DFT results

formula, space group, method, volume [Å³ per atom]
hexagonal intermetallic HfCoZn, P-62m, r²SCAN, 15.0